PBEsol + Landauer transport run on Si at the Σ7(321)[-111] symmetric tilt GB in bcc W, occupying W lattice sites, 1.06 solutes per nm² (remark: the same calculation in r2SCAN missed its lab check on pure metals' clean boundaries; may not be converged) finished: impurity-induced excess boundary resistance (resistance × area) = 0.16 fΩ m², ASR (area-specific resistance) = 1.26 fΩ m², mean reflection coefficient for electrons = 53.5 %, conductance per area from the Landauer formula = 0.4248 ×10¹⁵ S/m²